Calculated properties

crystal; symmetry; case; theory; remark; defect formation energy [eV]
O₉ScSr₃Ta₂; #164; neutral Sc-on-Sr antisite (site 1 of 2), 30-atom host supercell, chemical potentials taken from the elemental phases; DFT (LDA); doubtful: it includes the strain energy of another functional's geometry; 3.6
La2Ir4ZnGe3; P-4m2; neutral Ir vacancy (site 1 of 3), 30-atom cell, from the pure elements; mBEEF; doubtful: it includes the strain energy of another functional's geometry; 1.7
Ga₃Mo; #136; neutral vacancy on the Ga sublattice (3-fold site), 32-atom supercell, Ga-rich conditions; hybrid DFT (HSE06); doubtful: it includes the strain energy of another functional's geometry; 3.0
Ta4FeCo; I422; neutral Co vacancy, 24-atom cell, from the pure elements; hybrid DFT (HSE06); doubtful: it includes the strain energy of another functional's geometry; 2.4
As₅Ga₅In₂P₂; #44; neutral vacancy on the As sublattice (site 5 of 5), 28-atom host supercell, chemical potentials taken from the elemental phases; r2SCAN+D3(BJ); -; 3.2
MnCo4In; F-43m; neutral Mn vacancy, 24-atom cell, from the pure elements; hybrid DFT (HSE06); doubtful: it includes the strain energy of another functional's geometry; 2.0
Pt₂ScZn₃; #191; neutral vacancy on the Zn sublattice, 36-atom host supercell, chemical potentials taken from the elemental phases; DFT (LDA); doubtful: it includes the strain energy of another functional's geometry; 1.8
Au₃Ba₂Cu; #69; neutral Cu-on-Au antisite (site 1 of 2), 36-atom host supercell, chemical potentials taken from the elemental phases; DFT (PBEsol); -; 1.1
Al₂GaN₂P; #156; neutral vacancy on the N sublattice (next to 1 Al and 3 Ga), 24-atom host supercell, chemical potentials taken from the elemental phases; DFT (LDA); doubtful: it includes the strain energy of another functional's geometry; 3.2
CoSc₂Si₂; #12; neutral vacancy on the Sc sublattice (10-fold site), 30-atom host supercell, chemical potentials taken from the elemental phases; PET-OMat-S (machine-learned potential); -; 3.4
Ag₃Mg₃Pd₂; #189; neutral vacancy on the Mg sublattice, 24-atom host supercell, chemical potentials taken from the elemental phases; DFT (LDA); doubtful: it includes the strain energy of another functional's geometry; 2.5
GeO₁₀Si₄; #22; neutral vacancy on the Si sublattice, 30-atom host supercell, chemical potentials taken from the elemental phases; MACE-MPA-0 (machine-learned potential); -; 13.3
WMoAl2; P4mm; neutral Mo vacancy, 32-atom cell, from the pure elements; PET-OMat-S (machine-learned potential); -; 3.2
H₄O₄P₂Zn; #51; neutral vacancy on the H sublattice (site 1 of 2), 44-atom host supercell, chemical potentials taken from the elemental phases; r2SCAN+D3(BJ); -; 1.7
S₄Se₂Ti₃; #156; neutral vacancy on the S sublattice (site 1 of 4), 36-atom host supercell, chemical potentials taken from the elemental phases; optB88-vdW; doubtful: it includes the strain energy of another functional's geometry; 3.3
InLaRh; #157; neutral La-on-In antisite, 27-atom host supercell, chemical potentials taken from the elemental phases; rev-vdW-DF2; doubtful: it includes the strain energy of another functional's geometry; 0.6
LaPtSbO6; P312; neutral Pt vacancy, 54-atom cell, from the pure elements; MACE-MPA-0 (machine-learned potential); -; 3.9
Br₃NbTe; #13; neutral vacancy on the Nb sublattice, 40-atom host supercell, chemical potentials taken from the elemental phases; DFT (LDA); doubtful: it includes the strain energy of another functional's geometry; 4.0
SrCaHgP2; Cmc21; neutral Hg-on-Ca antisite, 30-atom cell, from the pure elements; DFT (PBEsol); -; 3.2
BPt₄Sr; #191; neutral vacancy on the Pt sublattice (6-fold site), 36-atom host supercell, chemical potentials taken from the elemental phases; PET-MAD-S 1.6 (machine-learned potential); -; 1.0
Al₃RhSc₂Si₂Y; #38; neutral vacancy on the Rh sublattice, 36-atom host supercell, chemical potentials taken from the elemental phases; DFT (LDA); doubtful: it includes the strain energy of another functional's geometry; 3.7
Ba₄Bi₂O; #11; neutral H interstitial, 28-atom host supercell, chemical potentials taken from the elemental phases; hybrid DFT (HSE06); doubtful: it includes the strain energy of another functional's geometry; 0.7
In2SbTe; P4/mmm; neutral Te vacancy, 32-atom cell, from the pure elements; DFT (PBEsol); doubtful; 1.4
Hf₃Se₈Ta; #164; neutral Hf interstitial, 36-atom host supercell, chemical potentials taken from the elemental phases; HSE06+D3(BJ); doubtful: it includes the strain energy of another functional's geometry; -2.1
Zr2TiRuN4; P21/m; neutral N vacancy (next to 3 Ti and 3 Zr), 32-atom cell, from the pure elements; r2SCAN+rVV10; doubtful: it includes the strain energy of another functional's geometry; 3.8
hexagonal PdTe; -; neutral Te-on-Pd antisite, 32-atom supercell, Te-rich conditions; DFT (PBEsol); -; 1.3
AsGa₄In₃Sb₆; #1; neutral vacancy on the In sublattice (site 2 of 3), 28-atom host supercell, chemical potentials taken from the elemental phases; DFT (r2SCAN); doubtful; 2.7
Mo₃S₃Se₂Te; #156; neutral vacancy on the S sublattice (site 2 of 3), 36-atom host supercell, chemical potentials taken from the elemental phases; BEEF-vdW; doubtful: it includes the strain energy of another functional's geometry; 3.1
CdIn₄MgO₈; #12; neutral vacancy on the O sublattice (next to 1 Cd, 2 In and 1 Mg), 28-atom host supercell, chemical potentials taken from the elemental phases; DFT (r2SCAN); -; 3.7
N₄YZr₃; #65; neutral vacancy on the N sublattice (next to 2 Y and 4 Zr), 32-atom host supercell, chemical potentials taken from the elemental phases; r2SCAN+SOC; -; 4.1
CuInPdTi; #216; neutral In-on-Cu antisite, 32-atom host supercell, chemical potentials taken from the elemental phases; DFT (r2SCAN); -; 0.7
Zr6RhSn; Pm-3; neutral Zr-on-Sn antisite, 32-atom cell, from the pure elements; PET-OMat-S (machine-learned potential); -; 1.9